DFT results

Task: estimate the r2SCAN+rVV10 result for a wurtzite Al0.67Sc0.33N(0001) capacitor with short-circuited Mo(110) electrodes (8 cation planes thick, ordered alloy with zigzag chains of the rarer cation, bcc Mo strained to fit the film, abrupt single-domain model, with Pt in place of the metal of the electrode's first plane at its top interface, polarized toward the top interface) (remark: not checked against measurements; an electrode reconstructed).
Answer: change in the top-interface n-type Schottky barrier height relative to the unmodified interface 0.18 eV